hybrid DFT (HSE06) predicts that Ag2SnTiS4 (space group Pmn2_1, #31) has a heat of formation of -0.67 eV/atom. r2SCAN+rVV10 predicts that the (100) surface of CaPdMnGe2 (space group I-4m2) (8.3 Å film) (remark: doubtful: it includes the strain energy of another functional's geometry) has a surface formation energy of 1.42 J/m^2. DFT (LDA) gives the neutral Va_Zn defect (next to 2 S and 2 Se) in MgZn2S2Se (space group Cm, #8) (36-atom supercell, referenced to the pure elements) (remark: doubtful: it includes the strain energy of another functional's geometry) a ΔEf of 4.01 eV. DFT (LDA) predicts that 2H-tantalum disulphide has a DOS within ~0.4 eV of EF of 0.646 states/eV per atom. TM gives a (10-10) surface slab of Hf2Ni4ZnIn (ca. 7 Å thick) a DOS within ~0.2 eV of EF of 0.582 states/eV per atom. LAK gives the (110) facet of RhPSe (space group P2_13, #198) (8.2 Å thick) a valence band maximum below the vacuum level of 4.61 eV. DFT (r2SCAN) gives Nb12SeS3 (space group Fm-3, #202) an atomic volume of 16.4 Å³/atom. DFT (PBEsol) predicts that Cd substituting for Ni in SrLaNiO4 (space group I4mm) (1 in 5) has a DOS within ~0.4 eV of EF of 0.173 states/eV per atom, a spin polarization near EF of -10.71 %, a net spin magnetisation per cell of 0.819 Bohr magnetons and a largest atomic spin magnetic moment of 0.159 Bohr magnetons. HISS gives the (11-20) facet of CdHgZn3Te5 (space group R3m, #160) (4.4 Å thick) a computed band gap Eg of 3.01 eV. hybrid DFT (HSE06) predicts that the neutral H_i defect in InAl5As5Sb (space group Cm, #8) (36 atoms/cell) has a computed largest gap near EF of 1.524 eV and a computed energy gap between occupied and unoccupied states of 0.000 eV. r2SCAN+rVV10 gives Ca3Zn (space group Pnma) a DOS within ~0.4 eV of EF of 0.972 states/eV per atom. DFT (r2SCAN) gives the Ag_In defect in ScPtIn2 (space group Cmcm, #63) (substituted fraction x = 1/16) a DOS within ~0.4 eV of EF of 0.376 states/eV per atom. r2SCAN+SOC predicts that the neutral Va_Si defect in La2CoSi (space group R3m, #160) (28-atom supercell, referenced to the pure elements) (remark: doubtful: it includes the strain energy of another functional's geometry) has a ΔEf of 2.88 eV. hybrid DFT (HSE06) predicts that stannite Cu2HgSnS4 has an atomic volume of 21.6 Å³/atom. BEEF-vdW gives Hf2PdSi2 (space group C2/m) a DOS within ~0.4 eV of EF of 0.414 states/eV per atom. DFT (r2SCAN) gives the neutral Hg_Te defect in Hg4S2SeTe (space group Pmm2, #25) (32 atoms/cell) a mean outward relaxation of the nearest neighbours around the defect of 0.011 angstrom and a maximum host-atom displacement of 0.842 angstrom.